Calculated properties

Q: What does r2SCAN on r2SCAN+rVV10 geometries give for a surface O atom (bonded to Si, and to Zr of the adsorbate; 0.3 Å below the adsorbate-free surface's top heavy atom) beside reacted Zr(NMe2)4 (turned into C8H26N4Zr (with H2 from the slab, on O)) on α-cristobalite SiO2(101) with 4.9 Q³ silanols/nm² (0.61 nm⁻² coverage) (remark: other products may be lower)?
A: The ground-state partial charge on O from Bader analysis is -1.48 e and the Bader charge on O in the core-hole state, including the charge of the hole is -0.85 e.

Q: What does DFT-r2SCAN give for an Au interstitial (Au_{i}) in baddeleyite-type HfO2 (charge +1, atom: O with 1 Au at 2.07 Å and 3 Hf at 2.15 to 2.22 Å, 2.1 Å from the defect)?
A: The ground-state q_Bader(O) is -1.15 e and the change in O Bader charge relative to the perfect crystal is 0.14 e.

Q: What does r2SCAN on r2SCAN+rVV10 geometries give for a surface O atom (bonded to 2 Al, and to Zr of the adsorbate; accepting an H bond from O; level with the adsorbate-free surface's top heavy atom) beside the adsorbed product of the step O-H* + ZrCl4 → O-ZrCl3* + HCl on hydroxylated α-Al2O3(0001) surface with 15.3 bridging OH groups per nm² (0.73 nm⁻² coverage) (remark: the product may have lower forms)?
A: The ground-state partial charge on O from Bader analysis is -1.45 e and the Bader charge on O in the core-hole state, including the charge of the hole is -0.87 e.